- amorphous In-Ga-Zn oxide (In:Ga:Zn = 1:3:6), In atom (neighbours O at 2.02, 2.11, 2.11, 2.25, 2.27 and 2.37 Å; nearest metal Ga at 2.93 Å), defect-free, quenched sample 3: DFT-r2SCAN (remark: not checked against measurements; a learned potential made the glass) initial-state In 1s core-level binding energy shift relative to the In average in the defect-free film -0.06 eV
- amorphous ternary oxide containing indium and gallium in a mole ratio of 3 to 1, In atom (with a share of the trapped electrons; neighbours O at 2.20, 2.24 and 2.30 Å; nearest metal In at 2.89 Å; 1.87 Å from the defect) at an O vacancy (charge 0; the missing O was bonded to 4 In; nearest metals In at 1.9 Å, In at 2.1 Å, In at 2.3 Å, In at 3.0 Å and Ga at 3.2 Å): DFT-r2SCAN (remark: not checked against measurements; a learned potential made the glass; it may ionize in a larger cell; with the core hole its sign may differ) initial-state In 1s core-level binding energy shift relative to the In average in the defect-free film 0.29 eV, ΔE_B(In 1s, initial state) with respect to the same site in the defect-free cell 0.15 eV